compound, space group, system, method, ΔH_sol(W) [eV], heat of solution of tungsten at its solubility limit [eV], W solute misfit volume ΔV [Å³]
Hf2Nb2Rh, I4/mmm, dilute W solute, DFT (r2SCAN), -0.12, 0.12, -2.9
MnFeCo₂, P4/mmm, W in dilute solid solution, DFT (r2SCAN), -0.05, -0.05, 6.4
Ti₄CN₃, R-3m, W in dilute solid solution, DFT (r2SCAN), 0.49, 0.85, 0.9
Nb₃B₂, P4/mbm, W in dilute solid solution, DFT (r2SCAN), -0.10, -0.07, -2.2
MnFe₆Co₅, Cmmm, W in dilute solid solution, DFT (r2SCAN), 0.72, 0.72, 3.7
B2 RuSi, -, W in dilute solid solution, DFT (r2SCAN), 0.82, 0.82, 2.4
Hf₈C₄N, R-3m, W in dilute solid solution, DFT (r2SCAN), 1.21, 1.41, -5.6
Hf2GaN, P63/mmc, dilute W solute, DFT (r2SCAN), 1.18, 1.18, 1.6
C49-TiSi₂, -, W in dilute solid solution, DFT (r2SCAN), 0.28, 1.22, -1.5
Hf₃C₂N, P-3m1, W in dilute solid solution, DFT (r2SCAN), 0.26, 0.62, -5.1
Hf₃ZrN, Cm, W in dilute solid solution, DFT (r2SCAN), 1.36, 1.59, -9.2
Ti2GeSi3, C2221, dilute W solute, DFT (r2SCAN), -0.76, 0.08, -3.3